DFT (r2SCAN) gives interstitial H near the Al₂O₃–InP(001) interface (In-terminated InP) (0.7 Å into the amorphous Al2O3 from interface 2, the lower cation-terminated (001) face of InP against Al2O3, bonded to 1 O at charge +1, bonded to 1 In at charge -1) (remark: one site in one model; one charge is only metastable; includes a wider rearrangement of the stack; the H stays a proton, with its electrons on the stack's own atoms; its depth differs with its charge; the same calculation in HSE06 missed its lab check) a transition level above valence band of InP (+1/0) of 2.16 eV.